DFT results

| crystal | system | theory | remark | result |
|---|---|---|---|---|
| OH-covered amorphous SiO2 (4.1 nm⁻²) | etch step (*O)2SiF2 + HF(g) → (*O)SiF3 + *OH (HF breaking the Si-O back bond, with a neighbouring group of the surface as the proton's relay; once the site has reacted with 1 HF), Si site with initial d(Si–F) = 1.57, 1.57 Å and d(Si–O) = 1.61, 1.61 Å, 1.45 nm² supercell | rev-vdW-DF2//r2SCAN+rVV10 | r2SCAN+rVV10 missed its lab check on barriers; a higher saddle may lie on the way; one patch of a glass that a learned potential made; one site of one small amorphous model; the surface is metastable, as it has a lower form | activation barrier (from the adsorbed state) 1.76 eV; transition-state energy (relative to the separated reactants) 1.03 eV; reverse barrier 1.55 eV |
| dimerized Si(100)-(2×1) surface saturated with one H atom per dimer atom | reaction Si3H8 → SiH(SiH3)2* + H* (opening one of the surface's Si-Si bonds), simulation cell cross-section 1.18 nm² | rev-vdW-DF2//r2SCAN+rVV10 | r2SCAN+rVV10 missed its lab check on barriers | activation barrier (from the adsorbed state) 2.15 eV; transition-state energy (relative to the separated reactants) 1.70 eV |
| otherwise uncovered Si(001)-2×1 surface, one Ge atom buried just below the reacting site | reaction Cl* + H* → HCl(g) (recombinative desorption) at the two atoms of one dimer (Si-Cl and Si-H), periodic surface cell, 2.36 nm² | HSE06-D3(BJ)//r2SCAN+rVV10 | r2SCAN+rVV10 missed its lab check on barriers; a lower path may exist; no saddle was found | activation barrier 2.85 eV; overall barrier (largest rise from any state to a later one, desorption included) 2.85 eV |